{"formula": "AcBN2", "sg": "P-1", "xc": "r2SCAN+rVV10", "cell volume per atom [Å3/atom]": 13.8}